DFT results

- orthorhombic Co3Hf2Si4 (space group No. 60), (001) face, terminated by Si over Co: r2SCAN WF 4.91 eV
- YSc2InO (space group P4/mmm), (101) surface, ending in ScInO over YSc: r2SCAN WF 3.36 eV
- rhombohedral Rh3Mg2Sb2 (space group No. 160), (10-11) face, terminated by half a plane of Mg over Sb: r2SCAN WF 3.81 eV
- BaIrZnGa2 (space group P4/mmm), (100) surface, ending in IrZnGa over BaGa: r2SCAN WF 4.57 eV
- orthorhombic Al4Sr10Si6O (space group No. 71), (001) face, terminated by 2 Sr over Sr: r2SCAN WF 2.41 eV
- orthorhombic V (vanadium) (space group No. 51), (110) face, terminated by half a plane of V over V: r2SCAN WF 4.16 eV; vs measured: V (Im-3m): work function = 4.1 eV (W0 in W = W0 + alpha T, extrapolated to 0 K, thermionic emission)
- cubic IrCoHfSc (space group No. 216), (100) face, terminated by ScHf over CoIr: r2SCAN WF 3.75 eV
- Sc4ZrO (space group C2/c), (001) surface, ending in Sc over Sc and O: r2SCAN WF 2.87 eV
- rhombohedral Al4Hf2C5 (space group No. 166), (10-11) face, terminated by half a plane of Hf over Hf: r2SCAN WF 3.76 eV
- trigonal Sn2Ti6O (space group No. 164), (0001) face, terminated by O over Sn: r2SCAN WF 4.30 eV
- C15 NbCo2 (space group Fd-3m), (110) surface, ending in Co over NbCo: r2SCAN WF 4.55 eV
- orthorhombic GaRhY (space group No. 62), (001) face, terminated by Ga over Rh: r2SCAN WF 4.14 eV
- tetragonal AgTe2Se (space group No. 107), (001) face, terminated by AgTe over TeSe: r²SCAN+rVV10 WF 4.08 eV
- monoclinic CrNdOSe2 (space group No. 12), (001) face, terminated by NdSe over O: r2SCAN WF 2.93 eV
- hexagonal Cu5Ca (space group No. 191), (0001) face, terminated by 3 Cu over CaCu2: r2SCAN WF 4.37 eV
- orthorhombic Pd3CaP (space group No. 41), (100) face, terminated by half a plane of Ca over Pd: r2SCAN WF 3.06 eV
- orthorhombic Zn4AuPt2 (space group No. 65), (001) face, terminated by Pt2Zn2 over AuZn2: r2SCAN WF 4.74 eV
- Sr3CaIr2O9 (space group P21/c), (101) surface, ending in SrO0.5 (out of Sr3O) over half a plane of O and 3 O: r2SCAN WF 3.16 eV
- LuNi4Cd (space group F-43m), (110) surface, ending in 2 Ni over LuNi2Cd: r2SCAN WF 4.11 eV
- orthorhombic MnCr2Mo3B4 (space group No. 38), (113) face, terminated by half a plane of Cr over MoB2: r2SCAN WF 4.39 eV
- orthorhombic Pd5Co (space group No. 65), (131) face, terminated by Pd5Co over Pd5Co: r2SCAN WF 5.00 eV
- hexagonal CrSmGe3 (space group No. 194), (0001) face, terminated by SmGe3 over Cr: r2SCAN WF 4.10 eV
- Ba4Mn3ScO12 (space group R-3m), (01-12) surface, ending in BaO over BaO: r2SCAN WF 3.64 eV
- cubic niobium carbide, (100) face, terminated by NbC over NbC: r2SCAN WF 3.65 eV; vs measured: NbC (Fm-3m): work function = 4.02 eV (298 K)
- cubic Mg2Sc6N (space group No. 225), (111) face, terminated by Sc3Mg over N: r2SCAN WF 4.02 eV
- Sc3Ni2Zn3 (space group P-62m), (11-21) surface, ending in Zn over Sc: r2SCAN WF 3.69 eV
- B2 AuHo, (110) face, terminated by AuHo over AuHo: r2SCAN WF 3.39 eV
- Sc3IrO (space group Cmcm), (100) surface, ending in Sc3IrO over Sc3IrO: r2SCAN WF 3.31 eV
- orthorhombic AlRu6Si5 (space group No. 71), (001) face, terminated by Ru2Si2 over Ru2AlSi: r2SCAN WF 4.86 eV
- trigonal GeSiTe3 (space group No. 162), (10-10) face, terminated by 2 Te over Ge: r²SCAN+rVV10 WF 4.73 eV
- monoclinic Ni3GeS4 (space group No. 5), (111) face, terminated by 2 Ni over Ge: r2SCAN WF 4.69 eV
- CrB-type nickel monoboride, (110) face, terminated by Ni over B: r2SCAN WF 4.81 eV